Computed values

At the r²SCAN level, an O vacancy near the interface of amorphous SiO2 on amorphous InGaZnO4 (model 2) (5.7 Å into the amorphous SiO2 from interface 1, at a site bonded to 2 Si) (remark: one site in one model; shallow levels aren't counted) shows a stable charge state at the a-InGaZnO₄ VBM of 2 e and a thermodynamically stable charge state for EF at the a-InGaZnO₄ CBM of 0.00 e.
At the HSE06 level, an O vacancy with added 2 H near the interface of amorphous Al2O3 on amorphous InGaZnO4 (2.4 Å into the amorphous InGaZnO4 from interface 1) (remark: one site in one model; shallow levels aren't counted; the passivant doesn't stay bonded at the defect; a nearby site is lower; a lower state of another sort isn't counted; includes a wider rearrangement of the stack) shows a stable charge state at the a-InGaZnO₄ VBM of 4 e and a thermodynamically stable charge state for EF at the a-InGaZnO₄ CBM of 2 e.